Computed values

According to r²SCAN+U, BaSrFe4O8 (No. 44) has an energy offset ΔE to the next same-spin valence band of 0.01 eV.

At the r²SCAN+U level, KNaCoO3 (No. 15) shows an energy offset ΔE to the next same-spin valence band of 0.00 eV.

At the r²SCAN+U level, MgCoF6 (No. 148) shows an energy offset ΔE to the next same-spin valence band of 0.01 eV.

According to r2SCAN, Li4Y3USe8 (No. 166) has an energy offset ΔE to the next same-spin valence band of 0.00 eV.

According to r2SCAN, La4CmN5 (No. 79) has an energy offset ΔE to the next same-spin valence band of 0.00 eV.

At the r2SCAN level, ZrNiIrAl (No. 216) shows an energy offset ΔE to the next same-spin valence band of 0.00 eV.

At the r²SCAN+rVV10 level, (NH4)2TcCl6 (No. 225) shows an energy offset ΔE to the next same-spin valence band of 0.16 eV.

According to r²SCAN+U, Na3Cd2CoO6 (No. 12) has an energy offset ΔE to the next same-spin valence band of 0.00 eV.